## free-standing (111) slab of monoclinic (P21/c) ZrO$_{2}$ with 5 cation layers, adsorbate density 2 H$_{2}$O/49 Å² on each face
r2SCAN+rVV10 results
remark: not checked against measurements
mean surface M–(μ_2-O) bond distance: 2.08 Å
average net atomic charge (Bader) of surface oxygen with 2 cation neighbors: -1.32 e
mean surface M–(μ_3-O) bond distance: 2.14 Å
average net atomic charge (Bader) of surface oxygen with 3 cation neighbors: -1.32 e
mean surface M–(μ_4-O) bond distance: 2.21 Å
average net atomic charge (Bader) of surface oxygen with 4 cation neighbors: -1.36 e

## m-hafnia, migration of the Mg interstitial, path: the lowest for long-range travel within one plane, charge +2
DFT-r2SCAN results
remark: a rival form or path lies close; not checked against measurements
activation volume for migration (positive when the barrier increases with pressure): 12.1 Å³
slope of migration energy vs. tensile biaxial strain in the (001) plane: -113 meV/%
strain derivative of the migration barrier for uniaxial stress along [100] (tensile strain positive): -68 meV/%

## Cu_5 cluster on Si(100)-(2×1) with Cl on both dimer atoms, one apiece, unreacted with the surface
r2SCAN+rVV10 results
remark: this method missed its lab check; an atom lies within the surface; rests on an intact structure that is metastable against reacting with the surface
energy of the heaped or upright form less the flat-lying form: -0.16 eV

## α-quartz silicon dioxide (P3$_{2}$21), interstitial F atom, lowest-energy configuration for each charge state
DFT-HSE06 results
remark: the supercell may bias an open shell's anisotropy; not checked against measurements
ΔE$_{f}$ (q = 0) at a hydrostatic volume change ΔV/V$_{0}$ = -1.5%: 82 meV
ΔE$_{f}$ (q = 0) at a hydrostatic volume change ΔV/V$_{0}$ = +1.5%: -77 meV
change in defect formation energy at -2% biaxial strain in the (001) plane for charge state 0: 232 meV
change in defect formation energy at +2% biaxial strain in the (001) plane for charge state 0: -196 meV
E$_{form}$(ε = -1%) − E$_{form}$(ε = 0), uniaxial σ ∥ [100], q = 0, lowest-energy orientation: 30 meV
E$_{form}$(ε = +1%) − E$_{form}$(ε = 0), uniaxial σ ∥ [100], q = 0, lowest-energy orientation: -85 meV

## cubic yttria, N–Hf complex (N$_{O}$–Hf$_{Y}$), charge +1, C1 symmetry, atom: the defect's N, with 1 Hf, 3 Y and 2 O as neighbours
DFT-r2SCAN results
on-site force constant along the stiffest axis (all other atoms fixed): 16.4 eV/Å²
second-largest eigenvalue of the single-atom Hessian (all other atoms frozen): 6.49 eV/Å²
self-force constant along the softest principal axis with the rest of the lattice frozen: 6.20 eV/Å²

## the gas-phase dissociative ionization e⁻ + ReBr5 → ReBr4 + Br⁺ + 2 e⁻
r2SCAN-D4//ωB97X-D3(BJ) results
remark: not checked against measurements
thermodynamic threshold energy at 0 K: 14.09 eV

## BCl$_{3}$ on amorphous Al$_{2}$O$_{3}$ with 7.2 OH/nm², molecular adsorption, coverage 0.90 nm⁻²
RPA+rSE@PBEsol//r2SCAN+rVV10 results
remark: not checked against measurements; one small patch, and a learned potential made the glass; the surface is metastable, as it has a lower form; a bond of the surface opens
adsorbate binding energy E$_{b}$ (more negative = stronger binding): -1.75 eV

## a-InGaZnO (In:Ga:Zn = 3:1:1), O atom (bonded to 2 In and 1 Ga; 2.72 Å from the defect) at an O vacancy holding one H (charge -1; as H on metal; the missing O was bonded to 3 In and 1 Ga; nearest metals Ga at 1.4 Å, In at 2.0 Å, In at 2.5 Å, In at 3.6 Å and Ga at 3.9 Å)
DFT-r2SCAN results
remark: such values missed their lab check; a learned potential made the glass; metals trap two of the electrons, and in HSE06 such forms are almost never as stable as charge +1
¹⁷O QCC (C_Q): 3.78 MHz
electric field gradient asymmetry parameter: 0.37

## diamond-cubic germanium, substitutional S atom, at the measured lattice, charge 0, atom: Ge with 3 Ge at 2.47 Å, 2.1 Å from the defect
DFT-r2SCAN results
net Bader charge on Ge in the ground state: 0.01 e
Ge Bader charge variation ΔQ with respect to the perfect lattice: 0.01 e

## gaseous WHCl, name: chlorohydridotungsten
ωB97X-D3(BJ) results
internuclear separation R(W–H): 1.723 Å
internuclear separation R(W–Cl): 2.266 Å
Cl–W–H interatomic angle: 121 °

## rhombohedral BTO, Fe-for-Ba substitution, dopant-favourable growth limit, (Δμ_Fe, Δμ_Ba) = (0, -4.01) eV with respect to the elements
r2SCAN with HSE06 band edges results
remark: a lower state may be missing; the defect may not keep this charge in a larger cell; not checked against measurements
formation energy at the VBM for charge state -1: 5.88 eV

## amorphous InGaZnO4 (cooled at 3 K/ps), O atom (bonded to 1 In, 1 Ga and 2 Zn; to 1 In, 1 Ga and 1 Zn without the defect; 3.16 Å from the defect) at interstitial H (charge -1; as a hydroxyl; nearest metals Ga at 2.4 Å, Ga at 2.4 Å, Zn at 2.5 Å, In at 3.1 Å and In at 3.2 Å)
LAK on r2SCAN geometries results
remark: such values missed their lab check; a learned potential made the glass; metals trap two of the electrons, and in HSE06 such forms are almost never as stable as charge +1; includes a lasting rearrangement of the glass
¹⁷O QCC (C_Q): -2.31 MHz

## pseudomorphic Pt on Mg(0001)
RPBE results
remark: the same calculation in r2SCAN+rVV10 missed its lab check on wetting
energy per atom to add ML 1, referenced to strain-free bulk metal (negative if wetting): -0.18 eV
layer-resolved formation energy per atom, ML 2, relative to unstrained bulk metal: 0.89 eV
layer-resolved formation energy per atom, ML 3, relative to unstrained bulk metal: 0.12 eV
difference in surface energy between the 1 ML-covered and clean substrate, film atoms referenced to the bulk metal: -0.32 J/m^2
E$_{b}$ per atom at 1 ML vs. free atoms (positive = bound): 5.01 eV
first-monolayer subsurface energy relative to the surface overlayer, per atom (negative if burial is favoured): -0.87 eV

## titanium mononitride (TiN) (Fm$\bar{3}$m), vacancy-assisted Si migration, replacing titanium, with a titanium-site vacancy as its partner
RPBE on r2SCAN geometries results
remark: not checked against measurements; activation energies built on it missed their lab check
E$_{m}$ (3D): 3.31 eV
highest saddle-point energy for solute jumps, relative to the most stable solute–vacancy pair: 1.43 eV

## gaseous tetrakis(tert-butoxo)tin (Sn(OtBu)4), Sn atom (bonded to 4 O), isolated-molecule calculation
RPBE ΔSCF on r2SCAN+rVV10 geometries results
core-level Sn 3d5/2 binding-energy shift (relative to Sn bonded to 4 C in gaseous SnMe4): 0.82 eV

## a-InGaZnO (In:Ga:Zn = 3:1:2), Ga atom (neighbours O at 1.83, 1.92, 1.93, 1.98 and 2.17 Å; nearest metal In at 3.09 Å), quenched, defect-free, sample ID 4
LAK ΔSCF on r2SCAN geometries results
remark: not checked against measurements; a learned potential made the glass
ΔE$_{B}$(Ga 2p) with respect to the pristine-film Ga average: 0.03 eV

## Pca2_1 Hf$_{0.5}$Zr$_{0.5}$O$_{2}$:(Al,Y) with 3.12% Al and 3.12% Y on the cation sublattice and 1.56% charge-compensating V_O on the O sublattice, zero external stress, single Hf$_{15}$Zr$_{15}$AlYO$_{63}$ SQS cell, concerted ferroelectric switching via tetragonal geometry
DFT (LDA) results
remark: not checked against measurements
ferroelectric switching energy barrier: 35.8 meV per formula unit
ΔE(reversed − initial), same dopant site occupancy: 8.7 meV per formula unit
half of the polarisation reversal 2P_s along the c-axis: 50.3 μC/cm²

## porous OSG (SiCOH) with CH3/Si = 2/3 (Si$_{27}$C$_{18}$O$_{45}$H$_{54}$ cell), one He atom, most stable site in a single supercell, center 2.83 Å from the nearest unperturbed host atom, shortest guest–host distance d(He–H) = 2.83 Å, static
r2SCAN+rVV10 results
remark: the glass is a bond-switching model
largest harmonic wavenumber of the guest species with the host immobilized: 120 cm⁻¹
2nd highest harmonic frequency from the guest-only partial Hessian: 100 cm⁻¹
ω$_{harm}$ of the guest (3rd highest mode, fixed host): 60 cm⁻¹

## ruthenium aluminide (RuAl) (Pm$\bar{3}$m), suspended (100)-oriented film, 0.45 nm in thickness,, 3-layer slab, Al-terminated on both sides
PBEsol on rescaled r2SCAN geometries results
remark: not checked against measurements
per-atom excess energy E$_{exc}$ vs. bulk (0 K, extra atoms vs. Al metal): 0.412 eV/atom
excess energy per unit nominal surface area at 0 K with metallic aluminum as the reference for surplus atoms: 1.12 J/m^2

## amorphous indium zinc oxide with an atomic In:Zn ratio of 5:1, O atom (neighbours In at 2.13 Å (which has 4 O), In at 2.13 Å (5 O), In at 2.30 Å (4 O), In at 2.45 Å (6 O); 2.48 Å from the defect) at an O vacancy (charge +1; the missing O was bonded to 3 In and 1 Zn; nearest metals In at 1.7 Å, Zn at 2.4 Å, In at 2.7 Å, In at 2.9 Å and In at 2.9 Å)
HSE06 on r2SCAN geometries results
remark: a learned potential made the glass; it may ionize in a larger cell; this form is never the stable one in HSE06
s-projected atomic spin population (PAW sphere): 0.013 electrons
p-orbital spin population in the atom's PAW sphere: 0.048 electrons

## a-InGaZnO (In:Ga:Zn = 4:1:1), O atom (bonded to 2 In and 2 Zn; 3.13 Å from the defect) at an O vacancy (charge +2; the missing O was bonded to 3 In and 1 Zn; nearest metals In at 2.4 Å, In at 2.4 Å, In at 2.5 Å, Zn at 2.5 Å and Zn at 3.2 Å)
DFT-r2SCAN results
remark: not checked against measurements; a learned potential made the glass; without the cell's charged background, about 0.2 eV higher per unit of positive charge; with the core hole its sign may differ
initial-state O 1s core-level binding energy shift relative to the O average in the defect-free film: 0.01 eV
initial-state O 1s core-level shift (CLS) from the same atom's binding energy in the pristine structure: 0.18 eV

## (Ga, F) co-substituted perovskite SrTiO$_{3}$ (1 Ga on Ti sites and 1 F on O sites per 8 formula units), lowest-energy ordering sampled, stress-free Pm structure, pseudocubic axes labeled so that a ≤ b ≤ c
DFT (LDA) results
remark: the same calculation in r2SCAN+rVV10 missed its lab check; the cell is polar, so this may be a frozen ferroelectric's response; omits the quantum motion that keeps real SrTiO3 non-polar
polar soft-mode frequency ω$_{SM}$ along a: 103 cm⁻¹
soft-mode frequency ω$_{s}$ in the b direction: 95 cm⁻¹
soft-mode frequency along the c axis: 104 cm⁻¹
fractional soft-mode contribution to ε$_{ion}$ along a: 0.44
soft-mode fraction of the ionic dielectric constant along b: 0.60
soft-mode fraction of the ionic dielectric constant along c: 0.15

## amorphous Ta$_{2}$O$_{5}$ with 4.7×10¹⁴ OH/cm², inhibitor layer of butylphosphonic acid (bound by BuPO3H2 + OH* → PC4H10O3* + H2O), A = 1.27 nm² per cell
rev-vdW-DF2//r2SCAN+rVV10 results
remark: r2SCAN+rVV10 missed its lab check on layers' densities and losses; one patch of a glass that a learned potential made; sensitive to the site; the slab has a lower form
incremental reaction energy per molecule from 0 to 0.8 molecules per nm²: -1.37 eV
incremental reaction energy per molecule from 0.8 to 1.6 molecules per nm²: -1.22 eV
incremental reaction energy per molecule from 1.6 to 2.4 molecules per nm²: -1.12 eV
incremental reaction energy per molecule from 2.4 to 3.1 molecules per nm²: -0.82 eV
incremental reaction energy per molecule from 3.1 to 3.9 molecules per nm²: -1.28 eV
incremental reaction energy per molecule from 3.9 to 4.7 molecules per nm²: -0.61 eV

## LaAuCd (P-62m), r2SCAN structure
r2SCAN with spin–orbit coupling + Boltzmann transport with a constant mean free path results
remark: not checked against measurements
transverse orbital magnetoresistance ratio averaged over three axes for field times mean free path of 100 T nm: 1.8 %
transverse orbital magnetoresistance ratio averaged over three axes for field times mean free path of 1000 T nm: 52 %
orbital magnetoresistance with field parallel to current (average of three axes, B times mean free path = 100 T nm): 0.82 %
orbital magnetoresistance with field parallel to current (average of three axes, B times mean free path = 1000 T nm): 15 %

## the aqueous cleavage of the Si-O bond of Si(OH)-O at a bridgehead of the cage Si(OSiH2O)3SiH (a cluster model of SiO2) by HF, 3 further explicit waters, etchant at 1 mol/L, associative path
ωB97M-V/SMD//B3LYP-D4 results
remark: this method missed its lab check
gas-phase electronic energy term in the Gibbs free energy barrier ΔG‡ at 25 °C: 15.0 kJ/mol
continuum solvation contribution to ΔG‡ at 25 °C: -22.9 kJ/mol
ΔZPE‡ at 25 °C: 7.5 kJ/mol
thermal enthalpy correction to ΔG‡ (excluding ZPE) at 25 °C: -1.1 kJ/mol
-TΔS term in the Gibbs free energy barrier at 25 °C: 58.6 kJ/mol

## free-standing (011) slab of monoclinic (P21/c) Hf$_{0.5}$Zr$_{0.5}$O$_{2}$ with 6 cation layers, alternately stacked hafnium and zirconium planes, uncoated
HSE06 on r2SCAN+rVV10 geometries results
remark: not checked against measurements; the k-mesh can miss a band edge
χ (bulk CBM, two-surface average): 1.62 eV

## gaseous AlFBr⁺, singlet, cation of: bromofluoroaluminium
ωB97X-D3(BJ) results
internuclear separation R(Al–F): 1.598 Å
internuclear separation R(Al–Br): 2.131 Å
Br–Al–F interatomic angle: 180 °

## gas-phase dissociative electron attachment e⁻ + Ta(NEt)F3 → Ta(NEt)F2 + F⁻
ωB97M-V//ωB97X-D3(BJ) results
remark: not checked against measurements
thermodynamic threshold energy at 0 K: 3.14 eV

## Cl adatom on Si-terminated IrSi(011) (b < a < c setting)
rev-vdW-DF2 results
d$_{min}$(Cl–Si), adsorbate Cl to surface Si: 2.09 Å

## a parallel bilayer of BN in Ab Bc stacking, sites lettered from the bottom, anions in capitals, doped by two symmetric gates, carriers at 300 K, atoms held fixed
rev-vdW-DF2 results
remark: not checked against measurements
fraction of holes in layer 1 from the bottom at p = 3×10¹³ cm⁻²: 0.66
fraction of holes in layer 2 from the bottom at p = 3×10¹³ cm⁻²: 0.34
fraction of holes in layer 1 from the bottom at p = 1×10¹³ cm⁻²: 0.80
fraction of holes in layer 2 from the bottom at p = 1×10¹³ cm⁻²: 0.20
fraction of holes in layer 1 from the bottom at p = 0.3×10¹³ cm⁻²: 0.87
fraction of holes in layer 2 from the bottom at p = 0.3×10¹³ cm⁻²: 0.13

## HfN (Fm-3m), Na migration by the vacancy mechanism, on Hf's site, paired with a vacancy of Hf
PBEsol on r2SCAN geometries results
remark: not checked against measurements; activation energies built on it missed their lab check
E$_{m}$ (3D): 4.28 eV
highest saddle-point energy for solute jumps, relative to the most stable solute–vacancy pair: 2.55 eV

## gas-phase dissociative ionization e⁻ + InH2(NEtMe) → InH(NEtMe) + H⁺ + 2 e⁻
r2SCAN-D4//ωB97X-D3(BJ) results
remark: not checked against measurements
thermodynamic threshold energy at 0 K: 16.50 eV